Simulation summary

## Pt(111) on ZrSiO4(101) (zircon structure)
r²SCAN+rVV10 results
remark: this method failed a lab check: a work of adhesion's change between two substrates
reversible work per unit area to separate the interface into two free surfaces: 1.14 J m-2
work of adhesion (capped at twice the metal surface energy): 1.14 J m-2
equilibrium wetting angle θ_eq: 117 °

## KF(100)/SeO₂(100) stack
r²SCAN+rVV10 results
work per unit area to separate the interface into two free surfaces: 0.133 J m-2
shortest interatomic distance across the interface: 2.81 angstrom
interfacial dipole: -0.0349 eV

## Ti(10-11)/Be₂C(111) stack
r²SCAN+rVV10 results
remark: this method failed a lab check: work of separation
work per unit area to separate the interface into two free surfaces: 2.89 J m-2

## BaZrO₃(100)/orthorhombic perovskite BaTiO₃(100) stack
r²SCAN+rVV10 results
work per unit area to separate the interface into two free surfaces: 2.90 J m-2
shortest interatomic distance across the interface: 1.97 angstrom
interfacial dipole: -3.27 eV

## SrSn(010)/HgCdO₂(11-1) stack
r²SCAN+rVV10 results
remark: this method failed a lab check: work of separation
work per unit area to separate the interface into two free surfaces: 1.19 J m-2

## Ca₄As₂O(001)/MgCN₂(01-12) stack
r²SCAN+rVV10 results
work per unit area to separate the interface into two free surfaces: 0.507 J m-2
shortest interatomic distance across the interface: 2.53 angstrom
interfacial dipole: 0.223 eV

## CaF₂(110)/CsO(011) stack
r²SCAN+rVV10 results
work per unit area to separate the interface into two free surfaces: 0.345 J m-2
shortest interatomic distance across the interface: 2.34 angstrom
interfacial dipole: 1.45 eV

## Ir(110)/AuSn₄(110) stack
r²SCAN+rVV10 results
work per unit area to separate the interface into two free surfaces: 3.54 J m-2
shortest interatomic distance across the interface: 2.60 angstrom
contact potential difference Φ(Ir) − Φ(AuSn₄): 0.945 eV

## Ag(100)/PaAs(100) stack
r²SCAN+rVV10 results
work per unit area to separate the interface into two free surfaces: 1.63 J m-2
shortest interatomic distance across the interface: 3.09 angstrom
contact potential difference Φ(Ag) − Φ(PaAs): 1.02 eV

## AlSb(110)/La₂O₂Te(103) stack
r²SCAN+rVV10 results
work per unit area to separate the interface into two free surfaces: 0.852 J m-2
shortest interatomic distance across the interface: 1.82 angstrom
interfacial dipole: 1.87 eV

## CaO₂(001)/AgI(100) stack
r²SCAN+rVV10 results
work per unit area to separate the interface into two free surfaces: 0.309 J m-2
shortest interatomic distance across the interface: 2.85 angstrom
interfacial dipole: -0.258 eV

## Fe(110)/CaO(100) stack
r²SCAN+rVV10 results
remark: this method failed a lab check: work of separation
work per unit area to separate the interface into two free surfaces: 1.28 J m-2

## AlP(110)/ZnO(10-10) stack, fit 2
r²SCAN+rVV10 results
work per unit area to separate the interface into two free surfaces: 2.14 J m-2
shortest interatomic distance across the interface: 1.82 angstrom
interfacial dipole: 0.437 eV

## P63mc BeO(10-10) on Pmna PdP2O6(210)
r²SCAN+rVV10 results
work per unit area to separate the interface into two free surfaces: 0.901 J m-2
shortest interatomic distance across the interface: 1.58 angstrom
interfacial dipole: -0.826 eV

## Ir(100)/monoclinic Ga₂O₃(100) stack
r²SCAN+rVV10 results
remark: this method failed a lab check: work of separation
work per unit area to separate the interface into two free surfaces: 1.12 J m-2

## Pnma YAlO3(001) on P2/c ScTaO4(110), fit 2
r²SCAN+rVV10 results
work per unit area to separate the interface into two free surfaces: 2.21 J m-2
shortest interatomic distance across the interface: 1.88 angstrom
interfacial dipole: 0.784 eV